Simulation summary

DFT-HSE06 predicts that N substituting for O (site 2 of 2) in Gd3YO6 (space group R-3) (4.17% N) (remark: doubtful) has a theoretical maximum bandgap in the neighbourhood of the Fermi energy of 2.418 eV.
SOGGA gives Sn replacing Si (Sn_Si) in Ba2Pt5Si (space group I4mm) (1 out of 4) a DOS within ~0.4 eV of EF of 0.378 states/eV per atom.
When undoped PbSnS3 (orthorhombic, Pnma) is measured, the band gap is 1.05 eV. optPBE-vdW predicts that Al replacing Sn (Al_Sn) in PbSnS3 (space group Pnma) (1 out of 8) has a theoretical maximum bandgap in the neighbourhood of the Fermi energy of 0.965 eV and a theoretical E_LUMO − E_HOMO of 0.000 eV.
DFT-r2SCAN gives Ti2MoAu (space group Fm-3m) a cell volume per atom of 16 Å³ per atom.
DFT-HSE06 predicts that SnSSe (space group F-43m) has an a of 10.68 Å, a mass per unit volume of 5.009 g/cc, an average nearest-neighbor distance of 2.618 Å and a shortest interatomic contact of 2.575 Å.
PET-OMat-S (machine-learned potential) predicts that a neutral Pd-on-In antisite in Mg3Pd4In2 (space group P-3m1) (36-atom cell, from the pure elements) has a defect formation enthalpy ΔHf of 0.3 eV.
DFT-HSE06 gives MgZn3S2TeSe (space group Pm) a CBM effective mass of 0.19 mₑ.
r2SCAN+D3(BJ)-ATM gives a neutral Si-on-Li antisite in Li4Ca3Si2N6 (space group C2/m) (30-atom cell, from the pure elements) (remark: doubtful: it includes the strain energy of another functional's geometry) a defect formation enthalpy ΔHf of 4.1 eV.